{"compound": "Ta2W3Ti2", "space_group": "R-3m, #166", "method": "HSEsol+SOC", "volume [Å³ per atom]": 16.1}